Compound & Symmetry & Method & Crystal elongation from the Wulff construction & ECS flatness & Relative area of the most exposed facet family in the Wulff construction [%] & Wulff-averaged surface energy [J/m2] & E$_{form}$ (5 nm NP) [eV/atom] & Equilibrium crystal shape (ECS) sphericity Ψ \\
\hline
Ca$_{2}$Zn$_{5}$Ge & Cmcm & r²SCAN+rVV10 & 1.01 & 1.056 & 39 & 1.11 & -0.200 & 0.96 \\